Computed values

r2SCAN+rVV10 predicts that monoclinic Hf₀.₅Zr₀.₅O₂, space group P21/c, with Sn substituted on 6.25% of the cation sublattice (stress-free, one quasi-random Hf15Zr15Sn2O64 cell) has a mean qB(Sn) of 2.61 e, a mean qB(Hf) of 2.72 e, a mean qB(Zr) of 2.69 e and a mean qB(O) of -1.35 e.